Calculated properties

We ran vdW-DF on FeIr2Pd (11-20) [R-3m] (8.1 Å thick film) (remark: doubtful: it includes the strain energy of another functional's geometry) and found that its surface energy is 2.3 J/m².
When Ta2MoGe2Si4 [C2] is calculated with r²SCAN-L, the density of states within about 0.4 eV of the Fermi level is 0.311 states/eV per atom.
We ran HSE06 on a neutral P monovacancy (site 1 of 6) in GaAlBP3 [P3m1] (vs. pure elements, 48 atoms/cell) (remark: doubtful: it includes the strain energy of another functional's geometry) and found that its formation energy is 3.7 eV.
When Mg substituting for In (site 2 of 3) in In3Ga2Al3As8 [P222] (1 in 6) is calculated with r²SCAN, the lattice constant a is 5.791 Å, the lattice constant b is 5.793 Å, the lattice constant c is 11.78 Å, the mean distance from the doped site to its 4 nearest neighbours is 2.591 Å and the change in volume per atom is -0.429 %.
When the (001) surface of NbGaF6 [Fm-3m] (13.4 Å film) is calculated with PBEsol, the computed band gap is 2.9 eV.
We ran HSE06 on a P atom occupying a C lattice site (next to 3 Nb and 3 Zr) in ZrNb3Al2C2 [P3m1] (site fraction 1/8) and found that its density of states within about 0.4 eV of the Fermi level is 0.325 states/eV per atom.
We ran AM05 on CoPtCu2 (100) [I4/mmm] (7.3 Å thick film) and found that its density of states within about 0.2 eV of the Fermi level is 1.522 states/eV per atom, its spin polarisation near the Fermi level is -76.58 % and its largest spin moment on one atom is 1.931 μB.
We ran MS0 on a film with its surfaces parallel to the (110) planes of GaAlGe (thickness ≈ 11 Å, indices referred to the ordered cell, In substituted for the outermost Al) and found that its work function is 4.2 eV.
When a neutral Ga vacancy (site 1 of 2) in In3Ga2Al2P7 [R3m] (42-atom cell) is calculated with r²SCAN+D3(BJ)-ATM (remark: doubtful: the moment doesn't fit the electron count, so bands are partly filled on this k-mesh), the net spin moment of the cell is 0.556 μB and the largest spin moment on one atom is 0.054 μB.
When the (10-10) surface of HfAu2Al [P63/mmc] (7.6 Å film) is calculated with r²SCAN, the mean distance to the nearest neighbour is 2.661 Å, the distance between the film's outermost nuclei is 6.217 Å and the shortest distance between two atoms is 2.581 Å.
When In substituting for Si (13-fold site) in Zr5Si4 [P63/mcm] (1 in 16) is calculated with vdW-DF-cx, the density of states within about 0.4 eV of the Fermi level is 0.578 states/eV per atom.
When a Zn atom occupying an Al lattice site in Hf2PtAl2 [P4/mbm] (site fraction 1/16) is calculated with PBEsol, the density of states within about 0.4 eV of the Fermi level is 0.434 states/eV per atom.